DFT results

Within rVV10, triclinic C$_{20}$H$_{16}$Br$_{4}$FeS$_{8}$Se$_{8}$ (P$\bar{1}$) (-0.8% biaxial strain in the (010) plane) is found to have a volume of 15.5 Å3/atom.